Calculated properties

amorphous InGaZnO4, O atom (bonded to 1 Ga and 2 Zn; 2.93 Å from the defect) at interstitial H (charge -1; as H on metal; nearest metals Zn at 1.6 Å, In at 2.0 Å, Zn at 2.5 Å, Zn at 2.5 Å and Ga at 3.0 Å) | LAK on r2SCAN geometries (remark: such values missed their lab check; a learned potential made the glass; usually not the lowest form at this charge; the sign means little, as η is near 1) | oxygen-17 quadrupolar coupling C_Q: -3.25 MHz